DFT results

- wurtzite magnesium telluride(10-10) surface (P6_3mc), 7.9 Å thick: PBE+D3 electron affinity χ 3.33 eV
- SnBiSbTe4 (R3m), 2D sheet, 2L: LDA electron affinity χ 4.61 eV
- Sn2S3Se, 2D sheet: GGA-PBE electron affinity χ 5.23 eV
- CdPbO2 (P4mm), sheet, 4 layers: LDA (remark: doubtful) electron affinity χ 2.90 eV
- BiSbTe3 (C2/m), sheet, 1 layer: PBE0@PBE electron affinity χ 3.81 eV
- lead diiodide (PbI2) (P4_2/mnm), (001) facet, 4.7 Å thick: GGA-PBE electron affinity χ 3.58 eV
- boron nitride (BN) (P-6m2), 2D sheet, 2L: r²SCAN (remark: doubtful) electron affinity χ 1.02 eV; vs measured: BN (cubic, F-43m): electron affinity = -0.3 eV
- Hf4ZrSe10 (C2/m), sheet, 1 layer: r2SCAN+D3(BJ) electron affinity χ 4.97 eV
- antifluorite dilithium telluride(111) surface, 11.3 Å thick: HSE06@PBE electron affinity χ 1.53 eV
- GaAlPSb (P3m1), (11-20) surface, 4.1 Å film: GGA-PBE electron affinity χ 3.82 eV
- ilmenite-type LiNbO3 (R-3), (11-20) surface, 5.2 Å film: GGA-PBEsol electron affinity χ 3.48 eV; vs measured: LiNbO3 (R3c): electron affinity = 1.5 eV
- Cd2ZnSSe2(100) surface (I-4m2), 4.2 Å thick: r2SCAN+D3(BJ) electron affinity χ 3.56 eV